Calculated properties

[the study of a defect (r²SCAN+rVV10, against HSE06's band edges)] SnSe₅ [C2/m], Na at an interstitial site (Naᵢ): defect's formation energy in mid-gap, under the growth that favours it = 0.21 eV, interstitial's formation energy in mid-gap, from its element = -1.98 eV
[r²SCAN] CuBe₄Al [F4̄3m]: shear modulus = 118 GPa, Young's modulus = 272 GPa